Simulation summary

According to rev-vdW-DF2//r2SCAN+rVV10, BCl3 on partially silylated alpha-cristobalite SiO2(101) with 2.4 OSiMe3 and 2.4 OH per nm² (coverage 0.61 per nm², reacted: split into BCH3Cl2 (with CH3 from the surface, unbound) and Cl (on Si), 1 B-Cl bond opened) (remark: not checked against measurements; one of several forms of this termination; other products may be lower) has an adsorption energy of the reacted state relative to the gas-phase molecule (negative if exothermic) of -0.90 eV. At the HSE06-D3//r2SCAN+rVV10 level, Al(NMe2)3 adsorbed on Si(100)-(2×1), with one OH and one H on each dimer, and every OH on the same side of the row (coverage 0.85 per nm², reacted: AlC6H19N3 (with H from the surface, on O)) (remark: not checked against measurements; counts from the monomer, though the vapour can be largely dimers; other products may be lower) shows an adsorption energy of the reacted state relative to the gas-phase molecule (negative if exothermic) of -3.07 eV. According to r2SCAN+rVV10, BCl3 on clean monoclinic HfO2(001) (coverage 0.95 per nm², reacted: split into BCl2 (on Hf and O) and Cl (on Hf), 1 B-Cl bond opened) (remark: not checked against measurements; the surface is metastable, as it has a lower form; other products may be lower) has an adsorption energy of the reacted state relative to the gas-phase molecule (negative if exothermic) of -4.66 eV. According to rev-vdW-DF2//r2SCAN+rVV10, SiMe3(NEt2) adsorbed on hydroxylated anatase TiO2(001), with 4.7 terminal OH per nm² (coverage 0.78 per nm², reacted: SiC7H20N (with H from the surface, unbound)) (remark: not checked against measurements; the real surface's reconstruction is left out; other products may be lower) has an adsorption energy of the reacted state relative to the gas-phase molecule (negative if exothermic) of -1.22 eV. At the RPBE-D3//r2SCAN+rVV10 level, SiH2Cl2 on hydroxyl-covered wurtzite ZnO(0001), bridging OH density 5.6 nm⁻² (coverage 0.92 per nm², reacted: split into SiH2Cl (on O) and Cl (on Zn), 1 Si-Cl bond opened) (remark: not checked against measurements; the slab has an unscreened polarization field; other products may be lower) shows an adsorption energy of the reacted state relative to the gas-phase molecule (negative if exothermic) of -3.05 eV. At the RPBE level, HI on unpassivated, bare Rh(111) (coverage 1.01 per nm², reacted: split into I (on Rh) and H (on Rh), 1 I-H bond opened) (remark: the same calculation in r2SCAN+rVV10 missed its lab check; other products may be lower) shows an adsorption energy of the reacted state relative to the gas-phase molecule (negative if exothermic) of -2.06 eV. According to ωB97M-V//r2SCAN+rVV10, BuSH adsorbed on hydroxylated monoclinic ZrO2(-111), with 4.5 bridging OH per nm² (coverage 0.75 per nm², reacted: split into C4H9S (on Zr) and H (on O), 1 S-H bond opened) (remark: not checked against measurements; other products may be lower) has an adsorption energy of the reacted state relative to the gas-phase molecule (negative if exothermic) of -1.25 eV. According to r2SCAN+rVV10, HCl adsorbed on bare Ni(111) (coverage 1.20 per nm², reacted: split into Cl (on Ni) and H (on Ni), 1 Cl-H bond opened) (remark: this method missed its lab check; other products may be lower) has an adsorption energy of the reacted state relative to the gas-phase molecule (negative if exothermic) of -2.19 eV.